Crystal, System, Method, Remark, Result
"NH₂/NH-terminated β-Si₃N₄(0001) (6.0 NH₂/nm², 6.0 NH/nm²)", "etch step (*N)ZrF3 + HF(g) → *NH + ZrF4(g) (HF breaking the last Zr-N back bond; once the site has reacted with 2 HF; Zr in place of the reacting Si atom; the site also has a dative bond to *NH2), in-plane cell area of 1.50 nm²", rev-vdW-DF2//r2SCAN+rVV10, "not checked against measurements; a lower adsorbed state, with the proton already passed, may exist", initial-state adsorption energy Ead (negative for binding) -0.70 eV
a 3-layer stack of GaS in AbbA CaaC AbbA stacking, "sites lettered from the bottom, anions in capitals", LDA, not checked against measurements, "VBM energy with the top-side vacuum level set to zero -5.902 eV; EC − E_vac,top -4.176 eV"